With r2SCAN+D3(BJ), we obtain for monoclinic In2S4Te in #12 a theoretical band gap of 1.1 eV.